First-principles data

| Compound | Space group | Case | Theory | Remark | Result |
|---|---|---|---|---|---|
| SiO2(101) surface (α-cristobalite) bearing 4.9 OH/nm² as single silanols | - | reaction O-AlMeCl* + H2O + H2O → O-AlCl(OH)* + CH4 + H2O (co-reactant's ligand exchange; following O-H* + AlMe2Cl → O-AlMeCl* + CH4; the grafted Al is bonded to one O and one OH of the surface), 1.63 nm² cell | ωB97M-V//r²SCAN+rVV10 with a CCSD(T) cluster correction | r2SCAN+rVV10 missed its lab check on barriers | activation barrier (from the adsorbed state) 1.24 eV; transition-state energy (relative to the separated reactants) -0.34 eV; reverse barrier (from the adsorbed products) 2.02 eV; overall barrier (largest rise from any state to a later one, desorption included) 1.69 eV |
| CaF2 | Fm-3m | Hf on Ca's site | DFT (r2SCAN) | the spin is unsure | unpaired electrons (charge +2) 0.0; unpaired electrons (charge +1) 1; unpaired electrons (charge 0) 2; unpaired electrons (charge -1) 1; unpaired electrons (charge -2) 2; local moment on the Hf atom (charge +1, in its PAW sphere) 0.74 μB |
| amorphous InGaZnO4 with a surface OH density of 6.9 nm⁻² | - | surface Zn atom (bonded to 3 O, and to O of the adsorbate; 0.9 Å below the adsorbate-free surface's top heavy atom) beside the adsorbed product of the step O-AlMeCl* + H2O → O-AlCl(OH)* + CH4 (earlier: AlMe2Cl monomer binds at O-H and loses Me as CH4), coverage 0.86 per nm² | HSE06 ΔSCF on r²SCAN+rVV10 geometries | its lab check passed, but had no case like this; one small patch, and a learned potential made the glass; the surface is metastable, as it has a lower form; the product may have lower forms | core-level Zn 2p3/2 binding-energy shift (relative to the substrate's own line) 0.68 eV |
| gas-phase reaction MoOI4 → MoOI3 + I | - | - | rev-vdW-DF2//PBE0-D3(BJ) | not checked against measurements | reaction enthalpy at 298 K 107.7 kJ/mol |
| amorphous In-Ga-Zn oxide (In:Ga:Zn = 1:2:1) | - | O atom (bonded to 1 In and 2 Ga at 1.90 to 2.17 Å), defect-free, quenched sample 1 | HSE06 on r²SCAN geometries | such values missed their lab check; a learned potential made the glass | quadrupole coupling C_Q of ¹⁷O 5.23 MHz |
| 3C-SiC | F-43m | Er on C's site | DFT (r2SCAN) | - | Bader charge of the Er atom (defect charge +4) 1.59 e; Bader charge of the Er atom (defect charge +3) 1.51 e; Bader charge of the Er atom (defect charge +2) 1.43 e; Bader charge of the Er atom (defect charge 0) 1.29 e |
| V_O defect in the interface region of a-HfO2 on a-InGaZn4O7 | - | 0.2 Å into the amorphous HfO2 from interface 1, total charge 0, reaction: the O vacancy + H2 → 2 H on its cations | hybrid DFT (HSE06) | one path at one site in one model; not checked against measurements | energy of the initial state relative to the neutral site alone and H2 in the gas 0.60 eV; energy of the final state relative to the neutral site alone and H2 in the gas -0.98 eV |
| the aqueous cleavage of the Ge-Si bond of Ge(SiH3)(OH)2-SiH3 (a cluster model of SiGe) by F⁻ | - | no further explicit waters, etchant at 1 mol/L, associative path | PBE0-D3(BJ)/SMD//B3LYP-D4 | this method missed its lab check; with so few waters the separated reactants lie too high, so the etchant seems too reactive | Gibbs energy of the product complex relative to the separated reactants (25 °C) -19.8 kJ/mol |
| fluorine atom adsorbed on the (111) surface of aluminum | - | 2.0 F atoms/nm², most stable site | rev-vdW-DF2 | this method missed its lab check on pure metals; has an imaginary mode, so a lower structure may lie near | adsorption energy (F taken from gaseous HF minus ½ H2, negative if exothermic) -1.45 eV |
| Si(100)-(2×1), with one F on each dimer atom | - | N atom (in N2, which has no bond to the surface; bonded to N; one of 2 alike) of reacted N2O (split into N2 (with no bond to the surface) and O (on Si)), coverage 0.85 per nm² | PBEsol ΔSCF on r²SCAN+rVV10 geometries | not checked against measurements; other products may be lower; less sure, as electrons probably drifted into a level that the hole pulls down | core-level N 1s binding-energy shift (relative to N bonded to N in gaseous N2O) -0.26 eV |
| amorphous multicomponent oxide with In, Ga and Zn cations in a mole ratio of 2:1:1 | - | O atom (bonded to 3 In at 2.07 to 2.12 Å), defect-free, quenched sample 4 | DFT (r2SCAN) | such values missed their lab check; a learned potential made the glass | quadrupole coupling C_Q of ¹⁷O -3.71 MHz; field-gradient asymmetry η 0.85 |
| the reaction CHNH2* → CHNH* + H* on Al/Co-terminated CoAl(110) | - | - | r²SCAN+rVV10//rev-vdW-DF2 | the same calculation in rev-vdW-DF2 missed its lab check; the slab's lower magnetic state isn't used | activation barrier from the adsorbed reactant 0.82 eV |
| ZnO | #186 | I2 stacking fault on (0001), under 2% tensile biaxial strain in the plane | LDA on r²SCAN geometries | not checked against measurements | fault energy 80.3 mJ/m² |
| monoclinic HfO2 | #14 | magnesium replacing hafnium, net spin 2 μB at charge +2 and 1 μB at charge +1 | HISS | the same atoms are lower as another defect | mass-weighted displacement ΔQ between the charge states (+2/+1) 3.59 amu^½ Å; largest displacement of an atom between the charge states (+2/+1) 0.16 Å |
| amorphous indium gallium zinc oxide (In:Ga:Zn = 2:3:1 in atomic ratio) with interstitial hydrogen | - | 174-atom sample no. 8 | HSE06 (relaxed in HSE06) | a learned potential made the glass; not checked against measurements; the RPA puts such levels lower in energy | transition level below conduction band (+1/-1, between each charge's most stable site, counting only the hydride at -1) -0.74 eV; transition level below conduction band (+1/-1, between each charge's most stable site) -0.42 eV |
| O adatom on Ir(211) precovered with 7.7 O atoms per nm² | - | 1.82 nm² cell | r²SCAN+rVV10//rev-vdW-DF2 | the same calculation in rev-vdW-DF2 missed its lab check on clean surfaces; the clean surface's cell may differ in width | change in adsorption energy from the clean surface (positive if weaker) 1.31 eV |
| β-Si3N4(0001) terminated with 6.0 NH2 and 6.0 NH groups per nm² | - | reaction N-H* + MoCl5 → N-MoCl4* + HCl (first ligand exchange), 1.50 nm² cell | HSE06-D3(BJ)//r²SCAN+rVV10 | not checked against measurements; includes a rearrangement after desorption; other bonds change too | desorption energy of the gaseous product -0.87 eV |
| bond-breaking step that turns adsorbed Si2H6 into adsorbed SiH3SiH2 plus hydrogen adatom on Ni/Si-terminated NiSi(111) | - | - | RPBE//rev-vdW-DF2 | not checked against measurements | reaction energy (each species adsorbed separately) -1.41 eV |
| Mo_3 on TiN(111):NH, with NH in all sites of the next N layer | - | lowest heaped or upright form | r²SCAN+rVV10 | an idealized termination | shortest Mo-Mo distance within the cluster 2.31 Å; shortest distance to a surface N atom 2.00 Å; net Bader charge on the cluster 1.55 e; net Hirshfeld spin moment on the cluster 0.7 μB; adhesion energy against the free cluster frozen in this shape (positive if bound) 5.46 eV |
| aqueous SiH2F-H + H2O reaction (Si-H cleavage) | - | 3 further explicit waters, in pure water, associative path | ωB97M-V/SMD//B3LYP-D4 | this method missed its lab check | electronic energy of the reactant complex relative to the separated reactants -12.5 kJ/mol; electronic energy of the first intermediate relative to the separated reactants (adduct) -23.1 kJ/mol; electronic energy of the second transition state relative to the separated reactants (2 H transfers) 21.8 kJ/mol; electronic energy of the second intermediate relative to the separated reactants (adduct) 20.7 kJ/mol; electronic energy of the third transition state relative to the separated reactants (Si-H breaks and H transfer) 42.4 kJ/mol; electronic energy of the product complex relative to the separated reactants -84.2 kJ/mol |
| S at the Σ11 STGB (boundary plane (332), tilt axis [1-10]) in fcc Cu | - | 0.83 solute atoms per nm² | RPBE | the same calculation in r2SCAN missed its lab check | segregation energy from its most stable site in bulk Cu (negative if bound) (most stable site) -0.58 eV |
| zinc-blende SiGe | F-43m | Hg on Si's site, an ordered alloy, in its lowest form at each charge | hybrid DFT (HSE06) | not checked against measurements | relaxation volume (charge -1, Fermi level at the valence band top) 11.1 Å³; relaxation volume (charge -1, Fermi level at the conduction band bottom) 13.9 Å³; slope of the formation energy with tensile biaxial strain in the (001) plane (charge -1, Fermi level at the valence band top) -76 meV/%; slope of the formation energy with tensile strain under uniaxial stress along [110] (charge -1, Fermi level at the valence band top, minimum over orientations) -64 meV/%; slope of the formation energy with tensile strain under uniaxial stress along [110] (charge -1, Fermi level at the valence band top, maximum over orientations) -10 meV/% |
| scission of chemisorbed SiHCl3 into adsorbed SiCl3 and adsorbed H on CsCl-type RuSi(110) with Ru/Si termination | - | - | RPBE//rev-vdW-DF2 | the path may rise further; it probably has a faster way to split; only an estimate, as no saddle converged; the reactant is unbound in this method, so this means little; the top lies below the separated reactants or products | activation barrier from the adsorbed reactant -0.16 eV |
| gaseous CH3PO2OH | - | - | ωB97M-V//ωB97X-D3(BJ) | not checked against measurements | adiabatic electron affinity 3.96 eV |